Q: What does B2GP-PLYP-D3(BJ)//ωB97X-D3(BJ) give for dissociative electron capture by gaseous YCl₂(NCO) to give YCl(NCO) + Cl⁻ (remark: not checked against measurements)?
A: The thermochemical threshold energy at 0 K is 1.73 eV.

Task: estimate the r²SCAN-D4//ωB97X-D3(BJ) result for the gas-phase dissociative ionization e⁻ + TiCl(NH2)3 → Ti(NH2)3 + Cl⁺ + 2 e⁻ (remark: not checked against measurements).
Answer: thermochemical threshold energy at 0 K 17.75 eV